Formula, Space group, System, Method, Remark, Result
Sc3Cu6Ga5, C2/m, "neutral Ga-site vacancy (5-fold site), 28-atom cell, from the pure elements", SOGGA, doubtful: it includes the strain energy of another functional's geometry, formation energy 2.2 eV
CeIrSb(010) slab, Pnma, 4.5 Å film, DFT (r2SCAN), -, work function 2.9 eV
Be2SeTe, I-42d, "(110) surface, 9.5 Å film", hybrid DFT (HSE06), -, computed band gap 2.6 eV
B2 BeCu(110) slab, -, 9.4 Å film, hybrid DFT (HSE06), doubtful: it includes the strain energy of another functional's geometry, surface energy 1.9 J/m2